Calculated properties

- ScAlCO (P63mc, hexagonal): DFT-r2SCAN hole mass (in the ab plane) 0.66 m_e, hole mass (along c) 3.9 m_e
- Tl3PaSn2S6 (C2/m, monoclinic): r2SCAN+rVV10 hole mass (along b) 0.49 m_e, hole mass (at 14° from a) 0.74 m_e, hole mass (at 14° from the normal to the ab plane) 1.9 m_e
- Cs2KGaI4 (P2/m, monoclinic): r2SCAN+rVV10 hole mass (at 6° from a) 1.7 m_e, hole mass (along b) 2.6 m_e, hole mass (at 6° from the normal to the ab plane) 4.9 m_e
- Li2CaCeTe4 (P2/m): r2SCAN+rVV10 hole mass (at 12° from the normal to the bc plane) 0.66 m_e, hole mass (at 12° from c) 2.1 m_e, hole mass (along b) 2.4 m_e
- Tl2MnHf2S6 (C2/m, monoclinic): DFT-r2SCAN hole mass (at 6° from [101]) 1.4 m_e, hole mass (along b) 3.6 m_e, hole mass (at 7° from [10−1]) 4.6 m_e
- NiGaO3 (P-1): r2SCAN+U hole mass (at 15° from the normal to the ac plane) 2.6 m_e, hole mass (at 41° from the normal to the ab plane) 6.6 m_e, hole mass (at 42° from a) 9.0 m_e
- Zr5Ti7O24 (Pc, monoclinic): DFT-r2SCAN hole mass (along a) 3.1 m_e, hole mass (normal to the ab plane) 13 m_e, hole mass (along b) 14 m_e
- KH2SI (Pmma, orthorhombic): r2SCAN+rVV10 hole mass (along c) 1.0 m_e, hole mass (along b) 1.8 m_e, hole mass (along a) 12 m_e
- RbSbB2O6 (Cc, monoclinic): DFT-r2SCAN hole mass (at 10° from a) 3.2 m_e, hole mass (along b) 5.2 m_e, hole mass (at 10° from the normal to the ab plane) 5.6 m_e
- KAlMo2O8 (P-3m1): DFT-r2SCAN hole mass (in the ab plane) 2.0 m_e
- Na3YPu2Te6 (C2/m, monoclinic): r2SCAN+rVV10 hole mass (at 2° from a) 0.32 m_e, hole mass (along b) 1.1 m_e, hole mass (at 2° from the normal to the ab plane) 3.3 m_e
- Cu2MgGeSe4 (I-42m, tetragonal): DFT-r2SCAN hole mass (in the ab plane) 0.70 m_e, hole mass (along c) 0.84 m_e
- Li4FeSnO6 (C2, monoclinic): r2SCAN+U hole mass (along b) 1.5 m_e, hole mass (at 13° from the normal to the ab plane) 2.0 m_e
- BeGaVO4 (Cmcm, orthorhombic): r2SCAN+U hole mass (along b) 4.0 m_e, hole mass (along c) 4.1 m_e, hole mass (along a) 11 m_e
- In2SBr (C2/m): r2SCAN+rVV10 hole mass (at 16° from c) 0.37 m_e, hole mass (along b) 1.6 m_e, hole mass (at 16° from the normal to the bc plane) 2.2 m_e
- K3InCl4 (Cmmm, orthorhombic): r2SCAN+rVV10 hole mass (along b) 6.0 m_e, hole mass (along c) 6.7 m_e, hole mass (along a) 8.4 m_e
- Li4AuI5 (R3m, rhombohedral): r2SCAN+rVV10 hole mass (in the ab plane) 0.55 m_e
- Cs2MgBr4 (P21/m): r2SCAN+rVV10 hole mass (along b) 0.54 m_e
- Cs3ClF2 (P-3m1): r2SCAN+rVV10 hole mass (in the ab plane) 7.5 m_e
- CsAcTiO4 (P21/m, monoclinic): DFT-r2SCAN hole mass (along b) 3.0 m_e, hole mass (at 5° from a) 11 m_e
- LuCrOS2 (C2/m, monoclinic): DFT-r2SCAN hole mass (along b) 0.23 m_e, hole mass (at 3° from the normal to the bc plane) 0.35 m_e, hole mass (at 3° from c) 6.4 m_e
- Ag2HgSiTe2Se2 (C2): r2SCAN+rVV10 hole mass (at 6° from the normal to the ab plane) 0.61 m_e, hole mass (along b) 0.64 m_e, hole mass (at 6° from a) 1.4 m_e
- K4(Se2)(SeH)2 (C2/m, monoclinic): r2SCAN+rVV10 hole mass (along b) 0.85 m_e, hole mass (at 2° from a) 2.8 m_e, hole mass (at 2° from the normal to the ab plane) 19 m_e
- Cs3Gd2Cl9 (P-3m1): r2SCAN+rVV10 hole mass (in the ab plane) 2.2 m_e, hole mass (along c) 5.3 m_e